At the HSEsol level, Ga2GeO5 [Pnnm, no. 58] shows a calculated max. energy gap near E_F of 4.399 eV and a calculated highest occupied to lowest unoccupied eigenvalue gap of 4.399 eV.
At the PBEsol+SOC level, a Gd-on-Cd substitution (Gd_Cd) in stannite Cu2CdSnS4 (substitution level 1/4) (remark: doubtful) shows a total spin moment m_s of the cell of 6.648 μB, a max. atomic spin moment m_s of 6.652 μB and a maximum on-site orbital magnetic moment (absolute value) of 0.155 μB.
At the DFT-r2SCAN level, La2Pt2In(100) surface [P4/mbm, no. 127] (3.9 Å thin film) shows a surface energy per unit area of 1.14 J/m2.
At the DFT-PBEsol level, RuRhNi2Cu8 [I4/mmm, no. 139] shows a volume of 11.6 Å^3/atom.
At the DFT (LDA) level, NiZnAs(001) surface [P4/nmm, no. 129] (22.1 Å thin film) shows a WF of 4.80 eV.
According to DFT-PBEsol, a neutral missing Ba atom (v_Ba) (11-fold site) in Ba2TiSe4 [P21/m, no. 11] (supercell size: 28 atoms) (remark: doubtful) has a total spin moment m_s of the cell of 0.386 μB and a max. atomic spin moment m_s of 0.054 μB.
At the rVV10 level, a two-dimensional structure of Hf2TaS3Se3 [R3, no. 146] (2 monolayers) (remark: doubtful) shows a WF of 5.08 eV.
At the rMGGAC level, a neutral H vacancy (site 1 of 2) in alpha-CaB2H8 [Fddd] (44-atom cell) shows a calculated max. energy gap near E_F of 2.584 eV and a calculated highest occupied to lowest unoccupied eigenvalue gap of 2.358 eV.